Crystal, Case, Theory, Remark, "q_Si (IAO, ground state) [e]"
Si(111)–SiO2 interface, Si atom (bonded to 4 O at 1.60 to 1.63 Å; 3.7 Å from the defect's centre; 1.7 Å into the amorphous SiO2 from the interface) at interstitial H (charge 0; spin moment 1 μB; 2.0 Å into the amorphous SiO2 from the interface) in a stack, HSE, one small model of the interface; a bond of the stack has broken, 1.82